Within HSE06-D3(BJ)//r2SCAN+rVV10, the etch step (*N)2(*NH)Si(NH2) + HCl(g) → (*N)2(*NH)SiCl + NH3(g) (HCl replacing NH2) on amorphous Si3N4 with 4.3 NH2 and 4.3 NH per nm² (at the Si that starts bonded to N at 1.71, N at 1.71, N at 1.81 and N at 1.85 Å, whose 1.71 Å bond breaks, 1.16 nm² cell) (remark: one patch of a glass that a learned potential made; one site of one small amorphous model; the surface is metastable, as it has a lower form) is found to have a calculated gap of the thin slab with its surface states (before the step) of 4.34 eV, a highest occupied level of the slab (before the step, relative to vacuum) of -5.17 eV and a lowest unoccupied level of the slab (before the step, relative to vacuum) of -0.83 eV.